At the PBE+D3(BJ) level, CuGaAsCl in R3m, No. 160 shows a mean Fermi velocity of 3.856 10⁵ m/s.
According to DFT (LDA), L11 NiCu has a mean Fermi velocity of 3.347 10⁵ m/s.
According to DFT-PBEsol, ScBN$_{2}$ in P4/mmm, No. 123 has a mean Fermi velocity of 4.801 10⁵ m/s, a shear modulus (Hill average) of 133.0 GPa, a Young's modulus (Hill average) of 331.7 GPa, an elastic constant C11 of 467.2 GPa, an elastic constant C12 of 55.72 GPa and an elastic constant C13 of 139.2 GPa.
According to TPSS, GaSn$_{3}$ intermetallic in Fm-3m, No. 225 (under 1.5 GPa) (remark: doubtful) has a mean Fermi velocity of 11.30 10⁵ m/s.
According to vdW-DF-C09, TlHg3 in Pm-3m (remark: doubtful) has a mean Fermi velocity of 13.80 10⁵ m/s.
According to DFT-PBE, manganese iron telluride (MnFeTe$_{2}$) in P-3m1, No. 164 has a mean Fermi velocity of 3.602 10⁵ m/s and a largest spin moment on one atom of 3.527 μB.
According to DFT-r2SCAN, hexagonal close-packed iridium (under 15 GPa) (remark: doubtful) has a mean Fermi velocity of 5.697 10⁵ m/s.
At the WC level, Fe$_{2}$PBr in R-3m, No. 166 shows a mean Fermi velocity of 1.471 10⁵ m/s and a largest spin moment on one atom of 0.997 μB.
According to AM05, hafnium zirconium nitride (HfZrN$_{2}$) in P-6m2, No. 187 (remark: doubtful) has a mean Fermi velocity of 4.670 10⁵ m/s.
At the DFT-PBEsol level, indium gold antimonide (InAuSb$_{2}$) in C2/m, No. 12 (remark: doubtful) shows a mean Fermi velocity of 8.341 10⁵ m/s.
At the WC level, Mn$_{2}$STe in R-3m, No. 166 (+2.4% [0001] uniaxial strain) shows a mean Fermi velocity of 2.069 10⁵ m/s and a largest spin moment on one atom of 3.724 μB.
At the vdW-DF-C09 level, cadmium copper oxide (CdCuO$_{2}$) in P4mm, No. 99 (with the lattice vectors of CdSnO$_{2}$) shows a mean Fermi velocity of 4.674 10⁵ m/s.